Computed values

| formula | symmetry | system | method | remark | result |
|---|---|---|---|---|---|
| o-HfO2 | Pca21 | (C_O–C_O) defect complex, charge -1, spin 1/2, on the O site with 4 Hf at a mean 2.18 Å and the O site with 4 Hf at a mean 2.18 Å, about C1 symmetry, nucleus: Hf with 5 O at 2.07 to 2.22 Å and 2 C at 2.14 to 2.18 Å, 2.18 Å from the atom with the most spin | DFT-HSE06 | the electron may be partly the host's own | ∫(ρ↑ − ρ↓) dV over the atom's Voronoi cell -0.009 electrons; site-projected net spin of p character (PAW sphere) -0.001 electrons; d-projected spin magnetization within the atom's PAW sphere -0.010 electrons |
| 3C-SiC | - | (B_Si–B_Si) defect complex, 3C polytype, charge -1, spin 1/2, about Cs symmetry, nucleus: C with 1 B at 1.65 Å and 3 Si at 1.90 to 1.91 Å, 3.14 Å from the atom with the most spin, mean of 2 alike | r2SCAN on HSE06 geometries | - | ∫(ρ↑ − ρ↓) dV over the atom's Voronoi cell 0.029 electrons |
| tetragonal Hf1 O4 Si1 | I41/amd | (V_Si–Ti_Hf) defect complex, charge -3, spin 1/2, about Cs symmetry, nucleus: Hf with 8 O at 1.97 to 2.40 Å, 2.12 Å from the atom with the most spin | r2SCAN on HSE06 geometries | - | ∫(ρ↑ − ρ↓) dV over the atom's Voronoi cell -0.007 electrons |
| alpha-Al2O3 | R-3c | Ca on Al's site next to Y on Al's site, charge 0, spin 1/2, about C1 symmetry, nucleus: Y with 8 O at 2.07 to 3.00 Å, part of the defect, 4.13 Å from the atom with the most spin | DD-PBE0 on HSE06 geometries | - | ∫(ρ↑ − ρ↓) dV over the atom's Voronoi cell 0.009 electrons |
| zinc-blende GaP | F-43m | Tc on Ga's site, charge -1, spin 1/2, about C3v symmetry, nucleus: P with 4 Ga at 2.35 to 2.37 Å, 6.02 Å from the atom with the most spin, mean of 3 alike | DD-PBE0 on HSE06 geometries | - | ∫(ρ↑ − ρ↓) dV over the atom's Voronoi cell 0.020 electrons |
| AlN (aluminum nitride) | - | (Ti_Al–Sc_Al) defect complex, charge -1, spin 1, about Cs symmetry, nucleus: Sc with 4 N at 2.05 to 2.09 Å, part of the defect, 2.85 Å from the atom with the most spin | PBEsol on HSE06 geometries | - | ∫(ρ↑ − ρ↓) dV over the atom's Voronoi cell 0.252 electrons |
| GaN (gallium nitride) | - | Ca_Ga, charge +1, spin 1, about Cs symmetry, nucleus: Ga with 4 N at 1.94 to 1.95 Å, 4.68 Å from the atom with the most spin, mean of 2 alike | r2SCAN on HSE06 geometries | - | ∫(ρ↑ − ρ↓) dV over the atom's Voronoi cell 0.002 electrons |
| monoclinic ZrO2 | - | W_Zr, charge -1, spin 3/2, about C1 symmetry, nucleus: Zr with 7 O at 2.05 to 2.27 Å, 3.18 Å from the atom with the most spin | r2SCAN on HSE06 geometries | - | ∫(ρ↑ − ρ↓) dV over the atom's Voronoi cell 0.012 electrons |
| diamond cubic Si | Fd-3m | Se on Si's site next to interstitial Ni, charge +1, spin 1/2, about Cs symmetry, nucleus: Si with 4 Si at 2.35 to 2.36 Å, 5.8 Å from the atom with the most spin, mean of 2 alike | DD-PBE0 on HSE06 geometries | probably depends on the cell's size | ∫(ρ↑ − ρ↓) dV over the atom's Voronoi cell 0.007 electrons |
| zinc-blende GaAs | F-43m | Ga on As's site next to Si on As's site, charge +1, spin 1, about Cs symmetry, nucleus: As with 4 Ga at 2.42 to 2.47 Å, 4.03 Å from the atom with the most spin, mean of 2 alike | r2SCAN on HSE06 geometries | the ground state is unsure | ∫(ρ↑ − ρ↓) dV over the atom's Voronoi cell 0.056 electrons |
| cubic Y2O3 | Ia-3 | Ca on Y's site next to N on O's site, charge +2, spin 1, on the Y site with 6 O at a mean 2.28 Å, about C1 symmetry, nucleus: Y with 6 O at 2.16 to 2.63 Å, 3.4 Å from the atom with the most spin | DD-PBE0 on HSE06 geometries | - | ∫(ρ↑ − ρ↓) dV over the atom's Voronoi cell 0.006 electrons |
| rutile SnO2 | - | Os_Sn, charge +1, spin 3/2, about D2h symmetry, nucleus: Sn with 6 O at 2.05 to 2.11 Å, 3.21 Å from the atom with the most spin, mean of 2 alike | r2SCAN on HSE06 geometries | - | ∫(ρ↑ − ρ↓) dV over the atom's Voronoi cell 0.017 electrons |
| beta-Si3N4 | P63/m | Hf on Si's site next to Si on N's site, charge -2, spin 1/2, on the N site with 3 Si at a mean 1.74 Å, about C1 symmetry, nucleus: Si with 3 N at 1.75 to 1.87 Å and 1 Si at 2.46 Å, 2.46 Å from the atom with the most spin | PBEsol on HSE06 geometries | - | ∫(ρ↑ − ρ↓) dV over the atom's Voronoi cell 0.017 electrons |
| C | Fd-3m | Be on C's site next to Mg on C's site, charge 0, spin 1, about C3v symmetry, nucleus: C with 4 C at 1.49 to 1.55 Å, 1.49 Å from the atom with the most spin, mean of 3 alike | r2SCAN on HSE06 geometries | - | ∫(ρ↑ − ρ↓) dV over the atom's Voronoi cell -0.004 electrons |
| HfZrO4 (hafnium zirconium oxide) | Pc | (Ti_Hf–Sr_Hf) defect complex, polar orthorhombic phase, Hf and Zr in alternate (001) planes, charge -1, spin 1/2, about C1 symmetry, nucleus: Ti with 6 O at 1.77 to 2.22 Å, part of the defect, 3.87 Å from the atom with the most spin | r2SCAN on HSE06 geometries | this charge is never the stable one | ∫(ρ↑ − ρ↓) dV over the atom's Voronoi cell 0.000 electrons |
| diamond-cubic Ge | Fd-3m | Sn on Ge's site next to interstitial H, at the measured lattice, charge 0, spin 1/2, about C3v symmetry, nucleus: Ge with 4 Ge at 2.45 Å, 6.26 Å from the atom with the most spin, mean of 3 alike | r2SCAN on HSE06 geometries | this charge is never the stable one; sensitive to the k-mesh | ∫(ρ↑ − ρ↓) dV over the atom's Voronoi cell 0.013 electrons |